First-principles data

At the PBEsol level, a neutral vacant Y site (4-fold site) in Y₄RuIr [#15] (periodic cell with 24 atoms) shows an electronic density of states near the Fermi level (within about 0.4 eV) of 0.743 states/eV per atom. At the r2SCAN level, a (100) film of Mn₂AlSi (thickness ≈ 8 Å, indices referred to the ordered cell, Ga substituted for the outermost Al) shows a magnetic moment of 1.45 μB per atom. According to r2SCAN+SOC, the (11-20) SrMg₂Pt surface [#160] (6.9 Å thick film) has an electronic density of states near the Fermi level (within about 0.2 eV) of 0.490 states/eV per atom. According to r2SCAN+rVV10, Ag on the Mg site in MgTiFe₄ [#216] (on 1 of 4 sublattice sites) (remark: doubtful) has an electronic density of states near the Fermi level (within about 0.4 eV) of 0.699 states/eV per atom, a degree of spin polarisation around EF of -50.20 %, a total spin magnetic moment of the cell of 31.71 μB and a largest local spin magnetic moment μ_spin of 2.604 μB. According to r2SCAN+rVV10, Na on the Sb site (site 2 of 2) in GeSb₂Te₄ [#160] (on 1 of 8 sublattice sites) has a cell length a of 4.193 Å, a c lattice constant of 42.71 Å, a mean dopant–neighbour distance over the 6 closest atoms of 3.107 Å and a change in cell volume per atom of -1.800 %. According to PBEsol, a neutral native Ba interstitial in Ba₅Ge₂Bi [#140] (vs. pure elements, 32 atoms/cell) has an energy of formation of 1.32 eV. At the PET-OMAD-S (machine-learned potential) level, neutral antisite Pd on the Sc sublattice (11-fold site) in Sc₅Pd₂As [#69] (vs. pure elements, 32 atoms/cell) shows an energy of formation of 0.19 eV. According to LDA, Hf₆HgBi₂ [#189] (remark: doubtful: it includes the strain energy of another functional's geometry) has a ΔEf of -0.16 eV atom⁻¹. According to r2SCAN, Zr substituting for Hf in Hf4Ir3Cu [I4/mmm] (5% Zr) has a cell length a of 4.645 Å, a c lattice constant of 12.95 Å, a mean dopant–neighbour distance over the 14 closest atoms of 3.040 Å and a change in cell volume per atom of 0.227 %. At the AM05 level, Fe substituting for Mn in Li2MnSiO4 [Pmn21] (1 in 4) shows a calculated maximum bandgap in the neighbourhood of the Fermi energy of 1.252 eV and a calculated gap between the highest occupied and lowest unoccupied levels of 0.116 eV. According to HSE03, the (10-10) hcp Ba surface [#194] (3.8 Å thick film) has an electronic density of states near the Fermi level (within about 0.2 eV) of 2.378 states/eV per atom. At the HSE06 level, Sc3Ru3ZnGa8 [R3m] (close pair) shows an electronic density of states near the Fermi level (within about 0.4 eV) of 0.278 states/eV per atom.